Simulation summary

Formula & Space group & Theory & Shear modulus [GPa] & Young's modulus [GPa] \\
\hline
hexagonal Hf$_2$TiTaAl$_3$ & P6mm & r2SCAN & 106 & 252 \\
tetragonal BeGa$_2$GeN$_4$ & I$\bar{4}$ & r2SCAN+rVV10 & 131 & 325 \\
orthorhombic Nb$_2$Ge & Cmce & r2SCAN & 58 & 158 \\
triclinic Li$_6$Cd$_5$SnSb$_4$ & P1 & r2SCAN+rVV10 & 26 & 65 \\
trigonal Si$_2$OS$_3$ & P$\bar{3}$1m & r2SCAN & 10 & 25 \\
monoclinic diphosphorus trisulfide & C2 & r2SCAN+rVV10 & 10.8 & 27.3 \\
monoclinic Cu$_2$ZnGe$_5$P$_8$ & C2 & r2SCAN+rVV10 & 58 & 144 \\
Mg6HgZn3 & P63mc & r2SCAN & 26 & 66 \\
tetragonal Ni$_3$Ge & I4/mmm & r2SCAN & 73 & 198 \\
hexagonal Re$_6$RuPt & P$\bar{6}$m2 & r2SCAN & 197 & 500 \\
tetragonal ScRu$_2$Ge$_2$ & I4/mmm & PBEsol & 45 & 123 \\
Pb4Sn2TaSbO13 & P21 & r2SCAN & 74 & 188 \\
orthorhombic copper(I) arsenide & Pmmn & r2SCAN & 32 & 88.9 \\
monoclinic Cs$_2$RbSrSiS$_4$I & P2$_1$/c & r2SCAN & 9 & 23 \\
tetragonal bismuth copper oxysulfide & P4/nmm & r2SCAN+rVV10 & 41 & 109 \\
trigonal tungsten sulfide selenide & P$\bar{3}$m1 & r2SCAN+D4 & 39 & 94 \\